Computed values

Al6N5P (P31m), +2.4% biaxial strain in the (0001) plane
functional: LAK
total energy per atom referenced to zero strain: 16.33 meV atom⁻¹
⟨σ_∥⟩ (tension positive): 8.953 GPa

GeSi5 (I-4m2, tetragonal)
functional: PBEsol
remark: doubtful
κ_L along the c axis at 300 K: 45.51 W/(m·K)

In2H2O2SeS (Pm)
functional: r²SCAN+D4
ε_∞ (isotropic average): 4.675
n_∞ (orientational average): 2.162

MgCa3PAsI2 (Pm, monoclinic)
functional: HSE06
cell volume per atom: 29.7 Å3/atom